DFT results

WC predicts that Al₂Zn (P3̄m1, trigonal) (-3% biaxial strain in the (0001) plane) has an average DOS within approximately ±0.2 eV of the Fermi level of 0.358 states/eV per atom and a mean magnitude of the group velocity on the Fermi surface of 12.45 10⁵ m/s.